Computed values

cesium hafnium oxide (Cs₂HfO₃) (Cmcm) by r2SCAN -> total-energy difference E − E_P21/c -101.4 meV per atom